Calculated properties

With TASK, we obtain for V_O with added H near the a-Al2O3/a-SiO2 interface (d_int = 0.6 Å (in a-Al2O3, from interface #1)) (remark: one site in one model; shallow levels aren't counted; the passivant doesn't stay bonded at the defect; includes a wider rearrangement of the stack; its depth differs with its charge) a stable charge state q at E_F = E_V (amorphous Al2O3) of 3 e and a stable charge state with the Fermi level at the conduction band minimum of a-Al2O3 of -1 e.